DFT results

Formula & Case & Method & Remark & Result \\
\hline
wurtzite AlN with B on 8.33% of the cation sites and Gd on 8.33% of the cation sites & stress-free, one quasi-random Al40B4Gd4N48 cell, lowest unconstrained path found for polarization reversal in 48 formula units & HSE06 on r2SCAN+rVV10 geometries & not checked against measurements & polarization reversal barrier 72.1 meV per formula unit \\
wurtzite AlN with Li on 8.33% of the cation sites and V on 8.33% of the cation sites & stress-free, one quasi-random Al40Li4V4N48 cell, uniform polarization reversal through the layered hexagonal structure & DFT (PBEsol) & not checked against measurements; a structure has almost no gap, so the k-mesh may be too coarse & polarization reversal barrier 59.2 meV per formula unit; energy difference between the reversed and initial states at fixed dopant positions -7.0 meV per formula unit \\
lanthanum-doped HfO$_2$ in the polar Pca2_1 phase, La on 6.25% of cation sites with compensating V_O on 1.56% of O sites & film orientation (001), biaxial strain +3%, one Hf$_{30}$La$_2$O$_{63}$ SQS, switching path: uniform, via Pbcm, oxygen through the cation planes & DFT (PBEsol) & not checked against measurements & polarization reversal barrier 166.8 meV per formula unit; energy difference between the reversed and initial states at fixed dopant positions 7.8 meV per formula unit; switched charge density along c divided by two (P$_s$) 73.7 μC/cm2 \\
Pca2₁ HfO$_2$ with 12.5% Ti on the cation sites & film orientation (001), biaxial strain +2%, one Hf$_{28}$Ti$_4$O$_{64}$ SQS, switching path: uniform, via Pbcm, oxygen through the cation planes & DFT (PBEsol) & not checked against measurements & polarization reversal barrier 156.5 meV per formula unit; energy difference between the reversed and initial states at fixed dopant positions 0.5 meV per formula unit; switched charge density along c divided by two (P$_s$) 78.4 μC/cm2 \\
wurtzite-type GaN with beryllium substituted on 4.17% and germanium on 4.17% of the cation sites & unstressed, one Ga$_{44}$Be$_2$Ge$_2$N$_{48}$ SQS, uniform polarity inversion across the flat-layer hexagonal state & r2SCAN+rVV10 & not checked against measurements & polarization reversal barrier 479.9 meV per formula unit; energy difference between the reversed and initial states at fixed dopant positions -0.7 meV per formula unit; switched charge density along c divided by two (P$_s$) 135.5 μC/cm2 \\
cation-codoped polar orthorhombic HfO$_2$ containing La (6.25% of cation sites) and V (6.25% of cation sites) & stress-free, single Hf$_{28}$La$_2$V$_2$O$_{64}$ special quasirandom structure, collective polarization reversal through the Pbcm intermediate with oxygen crossing the cation planes & DFT (LDA) & not checked against measurements & polarization reversal barrier 121.9 meV per formula unit; energy difference between the reversed and initial states at fixed dopant positions 11.7 meV per formula unit; switched charge density along c divided by two (P$_s$) 73.2 μC/cm2 \\
wurtzite ZnO doped with Al (4.17% of cation sites), charge-compensated by cation vacancies (2.08% of cation sites) & unstressed, one Zn$_{45}$Al$_2$O$_{48}$ SQS, uniform polarity inversion across the flat-layer hexagonal state & HSE06 on r2SCAN+rVV10 geometries & not checked against measurements & polarization reversal barrier 115.6 meV per formula unit \\
polar orthorhombic (Pca21) HfO2 with Sr on 6.25% of the cation sites and Mo on 6.25% of the cation sites & stress-free, one quasi-random Hf28Sr2Mo2O64 cell, uniform polarization reversal through the tetragonal structure & r2SCAN+rVV10 & not checked against measurements & polarization reversal barrier 26.9 meV per formula unit; energy difference between the reversed and initial states at fixed dopant positions -12.1 meV per formula unit; switched charge density along c divided by two (P$_s$) 51.5 μC/cm2 \\
wurtzite ZnO with Cd on 8.33% of the cation sites & (0001) film at +2% biaxial strain, one quasi-random Zn44Cd4O48 cell, lowest unconstrained path found for polarization reversal in 48 formula units & DFT (r2SCAN) & not checked against measurements & polarization reversal barrier 50.9 meV per formula unit \\
yttrium-doped HfO$_2$ in the polar Pca2_1 phase, Y on 6.25% of cation sites with compensating V_O on 1.56% of O sites & film orientation (111), biaxial strain +2%, one Hf$_{30}$Y$_2$O$_{63}$ SQS, switching path: uniform, via Pbcm, oxygen through the cation planes & DFT (PBEsol) & not checked against measurements & polarization reversal barrier 174.3 meV per formula unit; energy difference between the reversed and initial states at fixed dopant positions -2.9 meV per formula unit; switched charge density along c divided by two (P$_s$) 70.2 μC/cm2 \\
wurtzite Zn0.67Mg0.33O with Li on 8.33% of the cation sites and compensating vacancies on 4.17% of the O sites & stress-free, one quasi-random Zn28Mg16Li4O46 cell, uniform polarization reversal through the layered hexagonal structure & DFT (PBEsol) & not checked against measurements & polarization reversal barrier 44.8 meV per formula unit; energy difference between the reversed and initial states at fixed dopant positions 11.0 meV per formula unit; switched charge density along c divided by two (P$_s$) 74.1 μC/cm2 \\
cation-codoped polar orthorhombic HfO$_2$ containing Al (6.25% of cation sites) and Mo (3.12% of cation sites) & 0 GPa, one Hf$_{29}$Al$_2$MoO$_{64}$ quasirandom supercell, spatially uniform +P to −P switching, tetragonal pathway & DFT (r2SCAN) & not checked against measurements; the tetragonal structure is distorted & polarization reversal barrier 40.8 meV per formula unit; energy difference between the reversed and initial states at fixed dopant positions 10.6 meV per formula unit; switched charge density along c divided by two (P$_s$) 43.7 μC/cm2 \\
O-deficient orthorhombic Pca2_1 HfO$_2$ with uncompensated vacancies on 1.56% of the O sites & (001) film, 0% biaxial, Hf$_{32}$O$_{63}$ cell, uniform reversal (polar and spacer layers interchange) & r2SCAN+rVV10 & not checked against measurements & polarization reversal barrier 86.5 meV per formula unit; energy difference between the reversed and initial states at fixed dopant positions 8.3 meV per formula unit; switched charge density along c divided by two (P$_s$) 54.5 μC/cm2 \\
lutetium-doped Hf$_{0.5}$Zr$_{0.5}$O$_2$ in the polar Pca2_1 phase, Lu on 6.25% of cation sites with compensating V_O on 1.56% of O sites & film orientation (001), biaxial strain 0%, one Hf$_{15}$Zr$_{15}$Lu$_2$O$_{63}$ SQS, switching path: uniform, via Pbcm, oxygen through the cation planes & DFT (LDA) & not checked against measurements & polarization reversal barrier 154.0 meV per formula unit; energy difference between the reversed and initial states at fixed dopant positions 2.6 meV per formula unit; switched charge density along c divided by two (P$_s$) 66.4 μC/cm2 \\
wurtzite-type AlN with lithium substituted on 2.08% and silicon on 4.17% of the cation sites & unstressed, one Al$_{45}$Si$_2$LiN$_{48}$ SQS, uniform polarity inversion across the flat-layer hexagonal state & DFT (r2SCAN) & not checked against measurements & polarization reversal barrier 231.8 meV per formula unit; energy difference between the reversed and initial states at fixed dopant positions -0.5 meV per formula unit; switched charge density along c divided by two (P$_s$) 135.1 μC/cm2 \\
cation-codoped polar orthorhombic Hf$_{0.5}$Zr$_{0.5}$O$_2$ containing Ba (3.12% of cation sites) and W (3.12% of cation sites) & stress-free, single Hf$_{15}$Zr$_{15}$BaWO$_{64}$ special quasirandom structure, collective polarization reversal through the Pbcm intermediate with oxygen crossing the cation planes & DFT (PBEsol) & not checked against measurements & polarization reversal barrier 134.8 meV per formula unit; energy difference between the reversed and initial states at fixed dopant positions 2.0 meV per formula unit; switched charge density along c divided by two (P$_s$) 67.4 μC/cm2 \\
O-deficient orthorhombic Pca2_1 Hf$_{0.75}$Zr$_{0.25}$O$_2$ with uncompensated vacancies on 6.25% of the O sites & stress-free, single Hf$_{24}$Zr$_8$O$_{60}$ special quasirandom structure, collective polarization reversal through the Pbcm intermediate with oxygen crossing the cation planes & DFT (LDA) & not checked against measurements & polarization reversal barrier 107.2 meV per formula unit; energy difference between the reversed and initial states at fixed dopant positions 6.9 meV per formula unit; switched charge density along c divided by two (P$_s$) 63.6 μC/cm2 \\
Si,C-codoped wurtzite Al$_{0.67}$Sc$_{0.33}$N with 4.17% of the cation sites occupied by Si and 4.17% of the anion sites by C & fully relaxed, one Al$_{30}$Sc$_{16}$Si$_2$C$_2$N$_{46}$ SQS, lowest unconstrained polarization switching pathway found for 48 f.u. & HSE06 on r2SCAN+rVV10 geometries & not checked against measurements & polarization reversal barrier 63.1 meV per formula unit \\
gadolinium-doped HfO$_2$ in the polar Pca2_1 phase, Gd on 6.25% of cation sites with compensating V_O on 1.56% of O sites & film orientation (001), biaxial strain -1%, one Hf$_{30}$Gd$_2$O$_{63}$ SQS, switching path: uniform, via Pbcm, oxygen through the cation planes & r2SCAN+rVV10 & not checked against measurements & polarization reversal barrier 158.4 meV per formula unit; energy difference between the reversed and initial states at fixed dopant positions 3.5 meV per formula unit; switched charge density along c divided by two (P$_s$) 66.6 μC/cm2 \\
polar orthorhombic (Pca21) Hf0.5Zr0.5O2 with Ce on 12.5% of the cation sites & (001) film at 0% biaxial strain, one quasi-random Hf14Zr14Ce4O64 cell, uniform polarization reversal with oxygen crossing the cation planes, through Pbcm & r2SCAN+rVV10 & not checked against measurements & polarization reversal barrier 147.4 meV per formula unit; energy difference between the reversed and initial states at fixed dopant positions 0.0 meV per formula unit; switched charge density along c divided by two (P$_s$) 71.0 μC/cm2 \\
scandium-doped Hf$_{0.5}$Zr$_{0.5}$O$_2$ in the polar Pca2_1 phase, Sc on 12.5% of cation sites with compensating V_O on 3.12% of O sites & +2% biaxially strained (111) film, disorder represented by a single Hf$_{14}$Zr$_{14}$Sc$_4$O$_{62}$ SQS, concerted polarization flip along the tetragonal pathway & r2SCAN+rVV10 & not checked against measurements; the polar phase is strongly distorted & polarization reversal barrier 12.4 meV per formula unit; energy difference between the reversed and initial states at fixed dopant positions 4.6 meV per formula unit; switched charge density along c divided by two (P$_s$) 34.8 μC/cm2; out-of-plane spontaneous polarization 19.7 μC/cm2 \\
zinc-doped Hf$_{0.5}$Zr$_{0.5}$O$_2$ in the polar Pca2_1 phase, Zn on 3.12% of cation sites with compensating V_O on 1.56% of O sites & +2% biaxially strained (111) film, disorder represented by a single Zr$_{16}$Hf$_{15}$ZnO$_{63}$ SQS, concerted polarization flip along the tetragonal pathway & r2SCAN+rVV10 & not checked against measurements; the tetragonal structure is distorted & polarization reversal barrier 31.5 meV per formula unit; energy difference between the reversed and initial states at fixed dopant positions 5.6 meV per formula unit; switched charge density along c divided by two (P$_s$) 43.6 μC/cm2; out-of-plane spontaneous polarization 24.8 μC/cm2 \\
cation-codoped polar orthorhombic HfO$_2$ containing Al (12.5% of cation sites) and W (6.25% of cation sites) & fully relaxed, one Hf$_{26}$Al$_4$W$_2$O$_{64}$ SQS, lowest unconstrained polarization switching pathway found for 32 f.u. & r2SCAN+rVV10 & not checked against measurements; the path passes a structure below both polar states; its saddle is one of uniform reversal & polarization reversal barrier 4.0 meV per formula unit \\
wurtzite AlN with Zn on 25% of the cation sites and Mo on 8.33% of the cation sites & stress-free, one quasi-random Al32Zn12Mo4N48 cell, uniform polarization reversal through the layered hexagonal structure & DFT (PBEsol) & not checked against measurements; an electronic state is unsure; a structure has almost no gap, so the k-mesh may be too coarse; a structure wasn't relaxed in its final electronic state & polarization reversal barrier 168.9 meV per formula unit; energy difference between the reversed and initial states at fixed dopant positions 19.0 meV per formula unit \\